Calculations on a top Zn atom (originally bonded to 3 O) carrying 2 acac (the surface has 2 H on its O atoms) on clean (10-10) facet of wurtzite-structure ZnO (lateral cell area of 1.34 nm²) with r2SCAN+rVV10 (remark: a state may be metastable; crowded by its periodic images) yield a net Bader charge on the Zn atom of 1.40 e, a sum of the Bader charges of the ligands of -1.36 e, a Δz of the Zn atom (positive outward) of 2.15 angstrom, a shortest bond length between the Zn atom and the surface of 1.93 angstrom and a number of bonds anchoring the zinc atom to the surface that remain of 1.
Calculations on a top Zn atom (originally bonded to 5 F) carrying 1 HCOO (the surface has 1 F fewer) on ZnF2(110) (1.65 nm² cell) with r2SCAN+rVV10 yield a net Bader charge on the Zn atom of 1.51 e, a sum of the Bader charges of the ligands of -0.69 e, a Δz of the Zn atom (positive outward) of 0.15 angstrom, a shortest bond length between the Zn atom and the surface of 2.04 angstrom and a number of bonds anchoring the zinc atom to the surface that remain of 5.
With r2SCAN, we obtain for Zn_i in zinc-blende boron nitride (remark: the guest may have taken a host atom's site; may be far off, from a poor partition) a net atomic charge of Zn from Bader analysis, defect charge state 0 of 1.13 e, a net atomic charge of Zn from Bader analysis, defect charge state -1 of 1.15 e and a net atomic charge of Zn from Bader analysis, defect charge state -2 of 1.13 e.
Calculations on Zn_Ge in zinc-blende Ge0.5Si0.5 with r2SCAN yield a net atomic charge of Zn from Bader analysis, defect charge state 0 of 0.01 e, a net atomic charge of Zn from Bader analysis, defect charge state -1 of 0.02 e and a net atomic charge of Zn from Bader analysis, defect charge state -2 of -0.01 e.
Calculations on Zn_C in C (carbon) [Fd-3m] with r2SCAN (remark: this charge state isn't settled) yield a net atomic charge of Zn from Bader analysis, defect charge state +1 of 0.94 e.
Calculations on Zn_Mo in 2H-molybdenum(IV) selenide with r2SCAN+rVV10 (remark: this charge state isn't settled) yield a net atomic charge of Zn from Bader analysis, defect charge state 0 of 0.81 e and a net atomic charge of Zn from Bader analysis, defect charge state -1 of 0.84 e.
Calculations on interstitial Zn in cubic BAs [F-43m] with r2SCAN yield a net atomic charge of Zn from Bader analysis, defect charge state +2 of 0.84 e, a net atomic charge of Zn from Bader analysis, defect charge state +1 of 0.66 e and a net atomic charge of Zn from Bader analysis, defect charge state 0 of 0.51 e.
Calculations on Zn_Cd in zinc-blende cadmium monosulfide with r2SCAN yield a net atomic charge of Zn from Bader analysis, defect charge state 0 of 0.98 e.
Calculations on Zn_Zr in monoclinic zirconium(IV) oxide [P21/c] with r2SCAN (remark: this charge state isn't settled) yield a net atomic charge of Zn from Bader analysis, defect charge state +2 of 1.42 e and a net atomic charge of Zn from Bader analysis, defect charge state +1 of 1.40 e.
Calculations on Zn_Zr in ZrSiO4 (zirconium(IV) silicate) [I41/amd] with r2SCAN yield a net atomic charge of Zn from Bader analysis, defect charge state 0 of 1.47 e and a net atomic charge of Zn from Bader analysis, defect charge state -2 of 1.48 e.